According to DFT-r2SCAN, a neutral V_Rh center in LaLuRh6B4 (lanthanum lutetium rhodium boride) [P6/mmm] (periodic cell with 36 atoms) has a near-Fermi-level density of states (DOS, window half-width ≈ 0.4 eV) of 0.356 states/eV per atom. At the DFT-r2SCAN level, a neutral O_i center in Hf5CN4 [R-3m] (periodic cell with 30 atoms) shows a near-Fermi-level density of states (DOS, window half-width ≈ 0.4 eV) of 0.215 states/eV per atom.